DFT results

According to PBEsol, with no atom moved, olivine LiMnPO$_{4}$ (element: Li) has a mean voltage for removing all the Li, by plain PBEsol of 2.78 V.